We ran PBEsol on CoNiPAs [Pmm2, orthorhombic] and found that its calculated energy gap is 0.00 eV. When ordered In₀.₇₅Ga₀.₂₅N [Cm, monoclinic] is calculated with PET-OMat-S (machine-learned potential), the atomic volume is 14.9 Å³ per atom. When GaAl2N3 [P63mc] (+1.8% shear strain between [1-100] and [0001]) is calculated with revPBE+D3(BJ), the electron effective mass is 0.26 m_e. We ran PET-MAD-S 1.6 (machine-learned potential) on SnCdSeTe [P4/mmm] and found that its lowest optical-branch frequency at the BZ center (negative for an imaginary mode) is -65.68 cm⁻¹. When BiNbC2 [R3m] is calculated with LDA (remark: doubtful: the cell is unstable against strain in DFT), the C11 is 198.7 GPa, the C12 is 88.19 GPa, the C13 is 18.17 GPa, the C33 is 42.19 GPa and the C44 is -12.17 GPa. When LaCrTeO₆ [P-31m, trigonal] is calculated with PBEsol, the ΔH_f is -2.00 eV per atom. When rock-salt MgS [Fm-3m] (-1% uniaxial strain along [001]) is calculated with PBEsol, the lowest optical-branch frequency at the BZ center (negative for an imaginary mode) is 237.7 cm⁻¹, the ⟨ε_∞⟩ is 5.479, the orientationally averaged refractive index in the long-wavelength limit is 2.341 and the signed birefringence (n_ε − n_ω) is -0.006. Measurements on unstrained MgS (Fm-3m) find a refractive index of 2.268 (at 589 nm, 298 K). Measurements on unstrained MgS (rock-salt, Fm-3m) find an electronic permittivity of 5.11. When SnSi₂O₆ [C2/c, monoclinic] ((100) in-plane biaxial strain of +1%, no out-of-plane cell relaxation) is calculated with rigid-ion Morse (force field), the strain energy per atom is 2.434 meV per atom and the direction-averaged in-plane stress σ_ip (positive for tension) is 3.132 GPa. When LiAgO [I4/mmm, tetragonal] (initial space group I4/mmm) is calculated with PBE, the ΔH_f is -1.03 eV per atom. When WO3 [P4/nmm] is calculated with PBE, the compression modulus is 150 GPa. When WO3 (P21/c) is measured, the bulk modulus is 27 GPa. We ran WC on InGaSe₃ [C2/m, monoclinic] and found that its atomic volume is 24.8 Å³ per atom. We ran PBE+U on Gd₂ZnPtO₆ [P2₁/c, monoclinic] and found that its atomic volume is 12.3 Å³ per atom.